DFT (r2SCAN) gives orthorhombic MgHg2SSe2(010) in Cmc21, orthorhombic (7.3 Å film) an E_vac − E_CBM of 4.40 eV.
PET-OMat-S (machine-learned potential) gives Si substituting for Al (site 1 of 3) in PtCuAl6 in Pmmm (1 in 24) a substitutional energy of 0.34 eV.